First-principles data

When LaMgCuGa2 (space group I-4m2) is calculated with r²SCAN, the colour parameter L* is 76, the CIELAB a* (+ red, − green) is 3, the b* value is 0.00 and the CIELAB chroma C* is 3. We ran r²SCAN on YAu₂Al₅ (space group Immm) and found that its colour parameter L* is 83, its CIELAB a* (+ red, − green) is -1, its b* value is -2 and its CIELAB chroma C* is 2.